Within r²SCAN+rVV10, (NH4)2Pt(C2O4)2·2H2O (P2_1/c, #14) is found to have a V_zz(N) of -0.40 ×10²¹ V/m², a nitrogen electric field gradient (EFG) asymmetry parameter of 0.18, a N NQCC (absolute value) of 0.197 MHz and a highest N NQR frequency of 0.157 MHz.